Q: What does PBEsol+DMFT give for trigonal RuCo2NiAl2 (P3m1)?
A: The max. long-lived d moment (PM state) is 0.338 μB, the max. d-shell μ_inst is 1.433 μB and the quasi-particle mass in units of the bare band mass is 1.607.

Q: What does MACE-MPA-0 (machine-learned potential) give for hexagonal BaCo2Si (P6_3/mmc)?
A: The lowest optical-branch frequency at the BZ center (negative for an imaginary mode) is 35.26 cm-1.